Rb3RhH6 (110) surface (Fm-3m, cubic), 9.1 Å film / HISS / computed electronic band gap: 3.6 eV
Fe2Co3PtNi2 (Cmmm, orthorhombic) / PET-OMat-S (machine-learned potential) / incompressibility: 186 GPa